Computed values

NbWRuCo5 [Pmm2], neutral antisite W on the Ru sublattice (W_Ru), 32-site supercell | DFT-HSE06 | density of electronic states g(E) within roughly 0.4 eV on either side of the Fermi level 0.421 states/eV per atom